Calculations on Ru$_{3}$WN$_{4}$ [P3m1] with optB88-vdW yield a D(E) averaged from about 0.2 eV below to about 0.2 eV above E$_{F}$ of 0.580 states/eV per atom.
With DFT (LDA), we obtain for Al$_{4}$Sc$_{5}$Y [P4/mmm] (remark: doubtful: the average over energy may be far from the value at the Fermi level itself, and can even change the other way) a D(E) averaged from about 0.2 eV below to about 0.2 eV above E$_{F}$ of 0.751 states/eV per atom.
With WC, we obtain for Au$_{5}$PtCr$_{2}$ [I4/mmm] a D(E) averaged from about 0.2 eV below to about 0.2 eV above E$_{F}$ of 0.540 states/eV per atom, a degree of spin polarisation around E$_{F}$ of 60.83 % and a largest local magnetic moment (spin contribution) of 3.677 μB.
Calculations on WV$_{4}$C$_{4}$ [I4/m] with DFT-PBEsol yield a D(E) averaged from about 0.2 eV below to about 0.2 eV above E$_{F}$ of 0.474 states/eV per atom, a Hill shear modulus of 189.8 GPa, an E$_{VRH}$ of 466.6 GPa, a C$_{11}$ of 594.8 GPa, a C$_{12}$ of 131.2 GPa and a C$_{13}$ of 126.8 GPa.
With DFT-HSE06, we obtain for NbVAu2 [P4/mmm] (-1.5% biaxial strain in the (110) plane) a D(E) averaged from about 0.2 eV below to about 0.2 eV above E$_{F}$ of 0.593 states/eV per atom, a ⟨v$_{F}$⟩ of 4.592 10⁵ m/s, a strain energy of 3.224 meV per atom and an average in-plane stress (tensile positive) of -3.627 GPa.
With r2SCAN-L, we obtain for PtZrS$_{4}$ [Cm] a D(E) averaged from about 0.2 eV below to about 0.2 eV above E$_{F}$ of 0.316 states/eV per atom.
With DFT-HSE06, we obtain for BaSrZn$_{2}$SiAl [P3m1] (remark: doubtful: the average over energy may be far from the value at the Fermi level itself, and can even change the other way) a D(E) averaged from about 0.2 eV below to about 0.2 eV above E$_{F}$ of 0.412 states/eV per atom.
Calculations on Ag3NbO4 [Imm2] (on the lattice of In3NbO4) with DFT-PBEsol yield a D(E) averaged from about 0.2 eV below to about 0.2 eV above E$_{F}$ of 0.291 states/eV per atom.
With LAK, we obtain for Sc$_{2}$AsO [R$\bar{3}$m] a D(E) averaged from about 0.2 eV below to about 0.2 eV above E$_{F}$ of 0.418 states/eV per atom and a ⟨v$_{F}$⟩ of 4.543 10⁵ m/s.
With DFT-HSE06, we obtain for BiY$_{2}$O$_{2}$ [I4/mmm] a D(E) averaged from about 0.2 eV below to about 0.2 eV above E$_{F}$ of 0.098 states/eV per atom.
With TPSS, we obtain for Hf4ZnGaC2 [P-6m2] a D(E) averaged from about 0.2 eV below to about 0.2 eV above E$_{F}$ of 0.505 states/eV per atom.
With N12, we obtain for InTe [Fm$\bar{3}$m] (-1% uniaxial strain along [111]) a D(E) averaged from about 0.2 eV below to about 0.2 eV above E$_{F}$ of 0.485 states/eV per atom, a ⟨v$_{F}$⟩ of 9.549 10⁵ m/s, a strain energy of 0.407 meV per atom and a uniaxial stress σ (positive in tension) of -0.378 GPa.
With HSE12s, we obtain for Al$_{2}$Ti$_{6}$C [P$\bar{6}$2m] a D(E) averaged from about 0.2 eV below to about 0.2 eV above E$_{F}$ of 0.435 states/eV per atom.
With optB88-vdW, we obtain for RuO$_{2}$ [P4$_{2}$/mnm] a D(E) averaged from about 0.2 eV below to about 0.2 eV above E$_{F}$ of 0.574 states/eV per atom.
With DFT-PBEsol, we obtain for Zr$_{2}$NbC [Cmcm] (+3% biaxial strain in the (010) plane, other dimensions held) a D(E) averaged from about 0.2 eV below to about 0.2 eV above E$_{F}$ of 0.970 states/eV per atom, a strain energy of 31.69 meV per atom and an average in-plane stress (tensile positive) of 9.631 GPa.
With revTPSS, we obtain for fcc Au a D(E) averaged from about 0.2 eV below to about 0.2 eV above E$_{F}$ of 0.285 states/eV per atom, a ⟨v$_{F}$⟩ of 13.46 10⁵ m/s, a direction-averaged ω$_{p}$ of 8.857 eV and a ρ × λ (directional average) of 8.559 10⁻¹⁶ Ω m². Experiment gives Au (Fm-3m) a plasma energy of 8.9 eV (Drude fit with constant interband permittivity).
Calculations on Sn$_{4}$SiGe$_{5}$ [Imm2] (-3% biaxial strain in the (010) plane) with DFT (LDA) yield a D(E) averaged from about 0.2 eV below to about 0.2 eV above E$_{F}$ of 0.107 states/eV per atom, a strain energy of 15.62 meV per atom and an average in-plane stress (tensile positive) of -3.111 GPa.
Calculations on Ta$_{3}$TiN$_{4}$ [P$\bar{6}$m2] (on the lattice of TiMo3N4) with HSEsol yield a D(E) averaged from about 0.2 eV below to about 0.2 eV above E$_{F}$ of 0.293 states/eV per atom.
With DFT-HSE06, we obtain for Sn$_{2}$Al$_{3}$RhSc$_{3}$ [P$\bar{6}$2m] a D(E) averaged from about 0.2 eV below to about 0.2 eV above E$_{F}$ of 0.250 states/eV per atom.
With DFT (LDA), we obtain for ZrTi [P2$_{1}$/m] (on the lattice of TiTa) (remark: doubtful: a control may not isolate what it is meant to, or may not be quite as described) a D(E) averaged from about 0.2 eV below to about 0.2 eV above E$_{F}$ of 1.232 states/eV per atom.
With HSE03, we obtain for CrB-type TaB (+1.5% shear strain between [100] and [010]) a D(E) averaged from about 0.2 eV below to about 0.2 eV above E$_{F}$ of 0.196 states/eV per atom, a ⟨v$_{F}$⟩ of 7.063 10⁵ m/s, a strain energy of 1.999 meV per atom and a shearing stress of 3.821 GPa.
With DFT-PBEsol, we obtain for AlZr$_{3}$ [Pmmn] (on the lattice of Zr3Sn) (remark: doubtful: the average over energy may be far from the value at the Fermi level itself, and can even change the other way) a D(E) averaged from about 0.2 eV below to about 0.2 eV above E$_{F}$ of 0.976 states/eV per atom.
Calculations on layered perovskite VSr$_{2}$O$_{4}$ (+1.6% biaxial strain in the (100) plane) with DFT-PBEsol yield a D(E) averaged from about 0.2 eV below to about 0.2 eV above E$_{F}$ of 0.324 states/eV per atom, a degree of spin polarisation around E$_{F}$ of 82.83 %, a largest local magnetic moment (spin contribution) of 0.633 μB, a strain energy of 5.760 meV per atom and an average in-plane stress (tensile positive) of 4.371 GPa.
Calculations on NbO-type WN with SCAN yield a D(E) averaged from about 0.2 eV below to about 0.2 eV above E$_{F}$ of 0.249 states/eV per atom.